Computed values

the gas-phase dissociative ionization e⁻ + AsMe2Ph → AsMe2⁺ + Ph + 2 e⁻ was studied in B2GP-PLYP-D3(BJ)//ωB97X-D3(BJ) (remark: not checked against measurements), where its E_th (thermochemical, 0 K) equals 11.10 eV. the gas-phase dissociative ionization e⁻ + 4-FC6H4NH2 → C6H4F (SMILES Fc1cc[c]cc1) + NH2⁺ + 2 e⁻ (parent molecule: 4-fluoroaniline) was studied in CCSD(T)//ωB97X-D3(BJ), where its E_th (thermochemical, 0 K) equals 15.52 eV. Within ωB97M-V//ωB97X-D3(BJ), the gas-phase dissociative ionization e⁻ + BCl(NEtMe) → B(NEtMe)⁺ + Cl + 2 e⁻ (remark: not checked against measurements) is found to have an E_th (thermochemical, 0 K) of 11.76 eV. the gas-phase dissociative ionization e⁻ + SiHClBrI → SiHClI + Br⁺ + 2 e⁻ was studied in CCSD(T)//ωB97X-D3(BJ) (remark: not checked against measurements), where its E_th (thermochemical, 0 K) equals 15.51 eV.